At the r²SCAN on HSE06 geometries level, B on N's site in h-BN [P63/mmc] (at the measured lattice, charge -1, spin 1/2, about C3v symmetry, nucleus: N with 3 B at 1.44 to 1.45 Å, 3.27 Å from the atom with the most spin, mean of 3 alike) shows a quadrupole coupling eQVzz/h of ¹⁴N of -0.12 MHz and a net spin on the atom (in its Voronoi cell) of 0.020 electrons.
At the r2SCAN meta-GGA level, an In atom (bonded to 5 O; 3.89 Å from the defect) at an O vacancy (charge +2; the missing O was bonded to 2 In and 1 Zn; nearest metals Zn at 2.3 Å, In at 2.3 Å, In at 2.5 Å, Zn at 3.0 Å and Zn at 3.1 Å) in amorphous In-Zn-O with In:Zn = 5:1 (remark: such values missed their lab check, which had only other elements; a learned potential made the glass) shows a quadrupole coupling C_Q of ¹¹⁵In of 270 MHz and a field-gradient asymmetry η of 0.40.